Calculations on ThCr2Si2-type Co₂NpSi₂ with DFT-PBE yield a maximum local magnetic moment of 3.25 μB, a saturation magnetization of 0.00 T, a magnitude of the spin polarisation P at the Fermi energy of 0.0 % and an energetic preference for ferromagnetism over the lowest-lying alternative ordering of -11 meV per magnetic atom.
With DFT-PBE, we obtain for PdMnSr₂Si (space group Cmcm, orthorhombic) a maximum local magnetic moment of 3.08 μB, a saturation magnetization of 0.00 T, a magnitude of the spin polarisation P at the Fermi energy of 0.0 % and an energetic preference for ferromagnetism over the lowest-lying alternative ordering of -113 meV per magnetic atom.
Calculations on Sr2Mn2PdSb4 (space group P4mm) with DFT-r2SCAN yield a maximum local magnetic moment of 4.14 μB, a saturation magnetization of 0.00 T, a magnitude of the spin polarisation P at the Fermi energy of 0.0 % and an energetic preference for ferromagnetism over the lowest-lying alternative ordering of -236 meV per magnetic atom.
With DFT-r2SCAN, we obtain for SrCm₂HfO₆ (space group P2₁/c, monoclinic) a maximum local magnetic moment of 6.32 μB, a saturation magnetization of 0.00 T and an energetic preference for ferromagnetism over the lowest-lying alternative ordering of -8 meV per magnetic atom.